Relaxed structures from a DFT study of interstitial Zn at the As core of the Lomer edge dislocation in GaAs (F-43m)

They can include metastable forms and reference structures, such as a clean host or a free molecule. Learned potentials proposed many of the starting structures, and made any amorphous part.

The defect in the dipole's cell (As280Ga280Zn, charge -2), relaxed in r2SCAN:
561
Lattice="19.9079 -20.1493 -2.0116 19.9108 20.1493 1.9971 0 0 16.0337" pbc="T T T"
As 30.472 -4.965 -0.082
Ga 19.989 -17.987 0.006
As 22.075 -16.553 -0.002
As 18.149 -16.448 0.025
Ga 24.437 -12.281 -0.008
Ga 20.451 -12.237 -0.001
Ga 16.545 -12.147 0.002
Ga 12.628 -11.992 -0.001
As 26.506 -10.887 -0.01
As 18.53 -10.756 -0.002
As 22.459 -10.805 -0.006
As 10.612 -10.685 -0.001
As 14.633 -10.687 -0.001
Ga 8.63 -6.684 0
Ga 12.591 -6.683 -0.002
Ga 16.488 -6.572 -0.002
Ga 20.355 -6.48 -0.005
Ga 24.374 -6.465 -0.008
Ga 28.465 -6.41 -0.012
Ga 32.523 -6.38 -0.021
As 10.61 -5.369 -0.002
As 6.727 -5.232 -0.001
As 14.494 -5.231 -0.002
As 18.338 -5.041 -0.006
As 22.294 -5.031 -0.011
As 26.328 -4.977 -0.021
As 34.691 -4.972 0.003
Ga 9.4 -1.244 -0.002
Ga 11.83 -1.243 -0.001
Ga 5.579 -0.821 0.001
Ga 15.658 -0.82 -0.004
Ga 1.594 -0.731 0.007
Ga 19.657 -0.736 -0.005
Ga 23.678 -0.687 -0.009
Ga 37.421 -0.675 0
Ga 27.695 -0.639 -0.028
Ga 33.602 -0.502 0.076
Zn 30.428 -3.406 1.858
As 19.578 -19.394 2.002
Ga 18.327 -15.059 2.028
Ga 22.273 -15.133 2.003
As 24.356 -13.734 1.997
As 20.356 -13.647 2.012
As 16.478 -13.52 2.009
Ga 18.526 -9.364 2.003
Ga 22.457 -9.36 1.998
Ga 26.498 -9.403 2.004
Ga 30.518 -9.388 1.991
Ga 10.611 -9.343 2.003
Ga 14.62 -9.342 2.004
As 8.604 -8.026 2.004
As 12.618 -8.024 2.003
As 16.57 -7.94 2.003
As 20.462 -7.904 1.999
As 24.459 -7.932 1.994
As 28.486 -7.896 2.001
Ga 10.614 -4.035 2.002
Ga 6.848 -3.87 2.003
Ga 14.381 -3.869 2.002
Ga 18.145 -3.627 1.997
Ga 22.105 -3.594 1.99
Ga 26.192 -3.502 1.978
Ga 34.863 -3.48 1.993
As 8.792 -2.518 2.002
As 12.436 -2.518 2.003
As 5.133 -2.214 2.004
As 16.097 -2.214 1.998
As 20.024 -2.146 1.995
As 24.018 -2.115 1.987
As 37.046 -2.103 1.989
As 28.16 -2.022 1.966
As 32.918 -1.982 1.969
Ga 8.198 1.914 2.004
Ga 13.04 1.914 2.001
Ga 4.081 2.107 2.01
Ga 17.162 2.104 2
Ga 21.17 2.153 1.999
Ga 25.09 2.221 1.998
Ga 28.795 2.65 1.987
Ga 32.271 2.657 1.981
As 10.619 3.113 2.001
As 6.26 3.474 2.004
As 14.98 3.472 2
As 19.079 3.59 2
As 23.04 3.654 2.001
As 26.771 3.915 1.996
As 34.293 3.929 2.007
As 30.531 4.253 1.992
Ga 8.602 7.727 2
Ga 12.627 7.728 1.999
Ga 16.7 7.87 2
Ga 20.691 7.904 1.999
Ga 24.593 7.996 1.997
Ga 28.509 8.155 1.996
As 10.613 9.247 1.999
As 14.627 9.268 2.001
As 18.68 9.341 2.001
As 22.608 9.389 1.998
As 26.502 9.459 1.997
Ga 24.644 13.577 1.998
Ga 16.747 13.691 2.008
Ga 20.773 13.67 2.002
As 18.833 15.122 2.001
As 22.792 15.108 1.999
Ga 36.029 2.293 2.059
As 30.524 -4.832 3.916
Ga 19.96 -17.998 4.008
As 22.054 -16.563 4.002
As 18.092 -16.495 4.014
Ga 24.435 -12.285 4.005
Ga 20.455 -12.231 4.012
Ga 16.541 -12.145 4.011
Ga 12.624 -11.991 4.01
As 26.506 -10.895 4.002
As 18.529 -10.757 4.008
As 22.462 -10.803 4.004
As 10.61 -10.683 4.009
As 14.63 -10.686 4.009
Ga 8.63 -6.683 4.008
Ga 12.594 -6.681 4.006
Ga 16.494 -6.569 4.006
Ga 20.367 -6.475 4.001
Ga 24.387 -6.463 3.993
Ga 28.506 -6.36 3.988
Ga 32.542 -6.354 3.987
As 10.611 -5.368 4.006
As 6.726 -5.231 4.008
As 14.498 -5.23 4.006
As 18.348 -5.04 4.002
As 22.313 -5.028 3.995
As 26.358 -4.976 3.981
As 34.689 -4.967 3.989
Ga 9.398 -1.243 4.006
Ga 11.831 -1.242 4.007
Ga 5.562 -0.823 4.009
Ga 15.669 -0.822 4.003
Ga 1.557 -0.737 4.012
Ga 19.679 -0.741 4.001
Ga 23.716 -0.699 3.992
Ga 37.344 -0.688 3.997
Ga 27.783 -0.64 3.957
Ga 33.295 -0.627 3.972
As 7.758 0.53 4.006
As 13.474 0.529 4.003
As 3.694 0.699 4.01
As 17.541 0.697 4.001
As 21.57 0.748 3.999
As 25.598 0.83 3.996
As 35.479 0.857 4.013
As 29.286 1.314 3.995
As 31.783 1.321 3.994
Ga 10.618 4.641 4.006
Ga 6.414 4.917 4.009
Ga 14.822 4.916 4.004
Ga 18.872 5.012 4.004
Ga 22.834 5.06 4.006
Ga 26.679 5.288 3.999
Ga 34.372 5.3 4.006
Ga 30.526 5.553 3.996
As 8.586 6.219 4.005
As 12.648 6.22 4.004
As 16.787 6.415 4.004
As 20.8 6.483 4.005
As 24.664 6.62 4.002
As 28.517 6.821 4
As 32.531 6.827 4.003
Ga 14.628 10.761 4.009
Ga 18.677 10.788 4.006
Ga 22.609 10.783 4.004
Ga 26.513 10.805 4.002
As 16.674 12.222 4.008
As 20.672 12.245 4.006
As 24.564 12.208 4.002
As 12.632 12.271 4.003
Ga 22.997 16.522 4.003
Ga 19.042 16.559 4.003
As 21.123 18.008 4.003
Ga 30.526 -3.408 5.944
As 19.56 -19.4 6.01
Ga 18.308 -15.079 6.009
Ga 22.263 -15.142 6.005
As 20.341 -13.662 6.007
As 24.346 -13.746 6.001
As 16.472 -13.525 6.012
Ga 18.529 -9.361 6.01
Ga 22.462 -9.358 6.005
Ga 26.504 -9.393 5.998
Ga 30.524 -9.391 5.997
Ga 10.611 -9.341 6.013
Ga 14.622 -9.339 6.011
As 8.603 -8.024 6.013
As 12.618 -8.023 6.011
As 16.572 -7.938 6.01
As 20.467 -7.9 6.006
As 24.466 -7.925 5.998
As 28.506 -7.875 5.988
Ga 10.612 -4.035 6.011
Ga 6.842 -3.869 6.011
Ga 14.383 -3.867 6.01
Ga 18.156 -3.626 6.006
Ga 22.129 -3.597 6
Ga 26.226 -3.526 5.985
Ga 34.821 -3.52 5.997
As 8.789 -2.517 6.01
As 12.436 -2.518 6.011
As 5.122 -2.216 6.013
As 16.104 -2.216 6.007
As 20.042 -2.148 6.004
As 24.054 -2.119 5.998
As 36.994 -2.112 6.001
As 28.218 -2.026 5.977
As 32.834 -2.017 5.995
Ga 8.19 1.91 6.011
Ga 13.043 1.911 6.007
Ga 4.064 2.101 6.015
Ga 17.17 2.1 6.006
Ga 21.182 2.146 6.004
Ga 25.115 2.202 6.001
Ga 35.946 2.217 6.018
Ga 28.796 2.654 5.997
Ga 32.261 2.658 5.997
As 10.617 3.108 6.008
As 6.249 3.469 6.01
As 14.984 3.469 6.007
As 19.088 3.585 6.005
As 23.056 3.641 6.006
As 26.773 3.916 6.003
As 34.281 3.925 6.01
As 30.526 4.258 6.004
Ga 8.604 7.724 6.01
Ga 12.628 7.726 6.009
Ga 16.701 7.868 6.01
Ga 20.689 7.906 6.007
Ga 24.595 7.996 6.007
Ga 28.51 8.154 6.005
As 10.615 9.247 6.006
As 14.629 9.265 6.01
As 18.68 9.342 6.01
As 22.609 9.388 6.007
As 26.503 9.459 6.006
Ga 24.642 13.579 6.006
Ga 16.75 13.692 6.009
Ga 20.77 13.673 6.009
As 18.826 15.125 6.007
As 22.788 15.108 6.007
Ga 19.965 -17.997 8.01
As 22.056 -16.562 8.009
As 18.103 -16.486 8.009
Ga 24.43 -12.291 7.998
Ga 20.448 -12.239 8.007
Ga 16.542 -12.147 8.014
Ga 12.626 -11.991 8.016
As 26.501 -10.902 7.989
As 18.528 -10.758 8.011
As 22.457 -10.809 8.003
As 10.611 -10.684 8.016
As 14.632 -10.686 8.014
Ga 8.629 -6.683 8.017
Ga 12.593 -6.681 8.015
Ga 16.493 -6.568 8.014
Ga 20.366 -6.476 8.009
Ga 24.38 -6.469 8.003
Ga 28.468 -6.384 7.993
Ga 32.575 -6.377 7.999
As 10.61 -5.368 8.015
As 6.724 -5.231 8.016
As 14.498 -5.229 8.014
As 18.348 -5.04 8.011
As 22.314 -5.028 8.007
As 26.353 -4.976 7.998
As 34.689 -4.967 8.013
As 30.522 -4.851 7.982
Ga 9.396 -1.243 8.014
Ga 11.829 -1.241 8.014
Ga 5.555 -0.824 8.017
Ga 15.671 -0.823 8.011
Ga 1.543 -0.74 8.02
Ga 19.684 -0.743 8.009
Ga 23.725 -0.703 8.004
Ga 37.321 -0.697 8.009
Ga 27.817 -0.646 7.994
Ga 33.228 -0.646 8.025
As 7.753 0.528 8.015
As 13.474 0.529 8.011
As 3.683 0.697 8.018
As 17.544 0.696 8.009
As 21.576 0.745 8.007
As 25.613 0.818 8.004
As 35.437 0.829 8.017
As 29.281 1.326 8.012
As 31.772 1.33 8.012
Ga 10.617 4.636 8.011
Ga 6.409 4.911 8.013
Ga 14.822 4.912 8.01
Ga 18.874 5.009 8.008
Ga 22.834 5.06 8.004
Ga 26.682 5.285 8.01
Ga 34.366 5.294 8.013
Ga 30.522 5.552 8.011
As 8.585 6.212 8.01
As 12.648 6.214 8.01
As 16.789 6.41 8.01
As 20.8 6.483 8.008
As 24.666 6.618 8.009
As 28.516 6.822 8.009
As 32.528 6.824 8.011
Ga 14.633 10.763 8.011
Ga 18.677 10.789 8.013
Ga 22.607 10.784 8.011
Ga 26.513 10.805 8.01
As 16.673 12.227 8.014
As 20.669 12.248 8.013
As 24.563 12.209 8.01
As 12.631 12.28 8.001
Ga 22.981 16.523 8.011
Ga 19.009 16.557 8.012
As 21.098 18.004 8.012
As 19.59 -19.39 10.018
Ga 18.318 -15.07 10.01
Ga 22.27 -15.137 10.011
As 20.348 -13.655 10.012
As 24.352 -13.738 10.007
As 16.476 -13.523 10.018
Ga 18.524 -9.365 10.015
Ga 22.451 -9.366 10.007
Ga 26.484 -9.419 9.987
Ga 30.518 -9.403 10.002
Ga 10.611 -9.343 10.021
Ga 14.62 -9.342 10.018
As 8.603 -8.026 10.02
As 12.617 -8.024 10.018
As 16.57 -7.94 10.017
As 20.461 -7.904 10.011
As 24.454 -7.937 10.002
As 28.477 -7.916 9.976
Ga 10.611 -4.035 10.019
Ga 6.842 -3.869 10.02
Ga 14.381 -3.868 10.018
Ga 18.151 -3.627 10.015
Ga 22.12 -3.598 10.014
Ga 26.211 -3.534 10.013
Ga 34.822 -3.519 10.031
Ga 30.502 -3.396 10.008
As 8.788 -2.517 10.018
As 12.434 -2.518 10.018
As 5.122 -2.216 10.022
As 16.101 -2.215 10.016
As 20.035 -2.147 10.014
As 24.043 -2.118 10.013
As 36.997 -2.112 10.019
As 28.196 -2.023 10.018
Ga 8.191 1.91 10.018
Ga 13.04 1.911 10.014
Ga 4.067 2.102 10.02
Ga 17.163 2.102 10.011
Ga 21.173 2.149 10.008
Ga 25.094 2.216 9.998
Ga 35.965 2.232 10.003
Ga 28.792 2.646 10.034
Ga 32.258 2.657 10.027
As 10.617 3.108 10.015
As 6.25 3.469 10.017
As 14.981 3.469 10.014
As 19.082 3.586 10.012
As 23.042 3.651 10.005
As 26.77 3.913 10.014
As 34.281 3.922 10.016
As 30.521 4.255 10.017
Ga 8.602 7.719 10.011
Ga 12.629 7.722 10.012
Ga 16.704 7.865 10.012
Ga 20.69 7.904 10.013
Ga 24.594 7.996 10.012
Ga 28.509 8.155 10.014
As 10.615 9.243 10.009
As 14.63 9.262 10.009
As 18.68 9.341 10.016
As 22.608 9.388 10.013
As 26.502 9.459 10.013
Ga 24.64 13.579 10.014
Ga 16.754 13.687 10.021
Ga 20.767 13.674 10.017
As 18.822 15.126 10.019
As 22.785 15.109 10.016
As 32.837 -2.012 10.064
As 30.466 -4.994 11.915
Ga 19.985 -17.988 12.019
As 22.072 -16.554 12.018
As 18.13 -16.467 12.018
Ga 24.433 -12.286 12.011
Ga 20.45 -12.238 12.018
Ga 16.544 -12.147 12.023
Ga 12.628 -11.993 12.025
As 26.502 -10.894 12.004
As 18.529 -10.757 12.021
As 22.457 -10.807 12.015
As 10.612 -10.686 12.024
As 14.633 -10.687 12.023
Ga 8.629 -6.684 12.024
Ga 12.591 -6.683 12.022
Ga 16.487 -6.571 12.021
Ga 20.354 -6.481 12.015
Ga 24.362 -6.477 12.007
Ga 28.416 -6.441 11.978
Ga 32.573 -6.405 12.008
As 10.609 -5.369 12.023
As 6.725 -5.231 12.024
As 14.494 -5.231 12.022
As 18.338 -5.041 12.02
As 22.294 -5.031 12.018
As 26.318 -4.986 12.019
As 34.69 -4.96 12.045
Ga 9.396 -1.244 12.022
Ga 11.828 -1.242 12.022
Ga 5.566 -0.822 12.025
Ga 15.659 -0.821 12.018
Ga 1.567 -0.735 12.027
Ga 19.659 -0.737 12.014
Ga 23.681 -0.694 12.012
Ga 37.365 -0.688 12.018
Ga 27.696 -0.623 12.022
Ga 33.359 -0.569 12.049
As 7.759 0.531 12.023
As 13.467 0.531 12.02
As 3.699 0.702 12.026
As 17.529 0.7 12.017
As 21.548 0.754 12.013
As 25.553 0.849 12.001
As 35.515 0.877 12.01
As 29.27 1.293 12.032
As 31.776 1.319 12.031
Ga 10.617 4.638 12.018
Ga 6.411 4.914 12.02
Ga 14.822 4.913 12.018
Ga 18.872 5.01 12.016
Ga 22.833 5.06 12.013
Ga 26.678 5.287 12.017
Ga 34.373 5.295 12.019
Ga 30.525 5.556 12.02
As 8.585 6.215 12.017
As 12.648 6.216 12.017
As 16.787 6.413 12.017
As 20.799 6.483 12.017
As 24.664 6.62 12.017
As 28.515 6.821 12.017
As 32.533 6.825 12.017
Ga 14.639 10.751 12.012
Ga 18.678 10.788 12.022
Ga 22.608 10.783 12.018
Ga 26.512 10.805 12.017
As 16.673 12.226 12.026
As 20.67 12.246 12.02
As 24.563 12.208 12.017
As 12.637 12.262 12.009
Ga 22.982 16.522 12.021
Ga 19.011 16.556 12.028
As 21.099 18.005 12.024
Ga 30.344 -3.462 13.841
As 19.627 -19.38 14.03
Ga 18.321 -15.066 14.031
Ga 22.275 -15.133 14.024
As 20.352 -13.654 14.026
As 24.356 -13.733 14.02
As 16.479 -13.52 14.029
Ga 18.525 -9.365 14.025
Ga 22.454 -9.362 14.021
Ga 26.49 -9.407 14.01
Ga 30.514 -9.4 14.01
Ga 10.611 -9.343 14.028
Ga 14.621 -9.342 14.028
As 8.603 -8.026 14.028
As 12.618 -8.025 14.027
As 16.57 -7.94 14.026
As 20.461 -7.903 14.022
As 24.455 -7.931 14.018
As 28.482 -7.904 14.007
Ga 10.61 -4.036 14.028
Ga 6.851 -3.871 14.028
Ga 14.37 -3.87 14.026
Ga 18.116 -3.628 14.024
Ga 22.036 -3.599 14.021
Ga 26.037 -3.509 14.017
As 8.792 -2.517 14.027
As 12.43 -2.518 14.027
As 5.142 -2.212 14.031
As 16.079 -2.212 14.024
As 19.981 -2.14 14.022
As 23.919 -2.111 14.019
As 37.106 -2.099 14.029
As 27.942 -2.024 13.989
Ga 8.197 1.914 14.027
Ga 13.038 1.913 14.024
Ga 4.079 2.106 14.029
Ga 17.16 2.104 14.022
Ga 21.168 2.153 14.02
Ga 25.091 2.223 14.019
Ga 35.998 2.268 14.013
Ga 28.798 2.651 14.032
Ga 32.264 2.657 14.039
As 10.618 3.113 14.025
As 6.258 3.473 14.027
As 14.979 3.472 14.024
As 19.078 3.59 14.022
As 23.039 3.653 14.019
As 26.772 3.915 14.019
As 34.286 3.926 14.024
As 30.528 4.258 14.023
Ga 8.6 7.721 14.02
Ga 12.629 7.723 14.021
Ga 16.702 7.866 14.021
Ga 20.69 7.904 14.022
Ga 24.593 7.996 14.022
Ga 28.509 8.154 14.022
As 10.613 9.24 14.019
As 14.629 9.262 14.02
As 18.68 9.34 14.025
As 22.608 9.389 14.022
As 26.502 9.459 14.022
Ga 24.642 13.578 14.021
Ga 16.749 13.691 14.034
Ga 20.771 13.671 14.024
As 18.829 15.124 14.033
As 22.789 15.108 14.025
Ga 34.97 -3.496 14.059
As 33.204 -1.834 14.112
Ga 30.879 -1.758 15.518
As 7.767 0.534 16.033
As 13.467 0.533 16.03
As 3.717 0.706 16.037
As 17.527 0.702 16.028
As 21.545 0.756 16.027
As 25.553 0.855 16.025
As 29.278 1.297 16.023
As 31.815 1.289 16.023
Ga 10.617 4.641 16.029
Ga 6.414 4.917 16.032
Ga 14.821 4.915 16.028
Ga 18.87 5.012 16.028
Ga 22.833 5.061 16.027
Ga 26.679 5.286 16.025
Ga 34.378 5.293 16.032
Ga 30.526 5.557 16.026
As 8.586 6.219 16.029
As 12.647 6.22 16.028
As 16.786 6.415 16.029
As 20.799 6.483 16.028
As 24.664 6.62 16.026
As 28.516 6.821 16.026
As 32.535 6.823 16.027
Ga 14.635 10.754 16.024
Ga 18.677 10.787 16.03
Ga 22.608 10.783 16.027
Ga 26.512 10.805 16.026
As 16.673 12.223 16.035
As 20.67 12.246 16.029
As 24.563 12.208 16.026
As 12.632 12.255 16.026
Ga 23.012 16.521 16.029
Ga 19.085 16.559 16.036
As 21.149 18.014 16.033
As 35.647 0.969 16.078
